First-principles data

According to r2SCAN, W (Im-3m) (in uniaxial strain normal to (111), lateral lattice held) has a distance between the W-W neighbours that the load stretches most (at 15% tensile strain) of 3.154 Å, a distance between the W-W neighbours that the load stretches most (at 18% tensile strain) of 3.236 Å, a distance between the W-W neighbours that the load stretches most (at 21% tensile strain) of 3.319 Å, a distance between the W-W neighbours that the load stretches most (at 24% tensile strain) of 3.401 Å, a distance between the W-W neighbours that the load stretches most (at 27% tensile strain) of 3.483 Å and a distance between the W-W neighbours that the load stretches most (at 30% tensile strain) of 3.565 Å.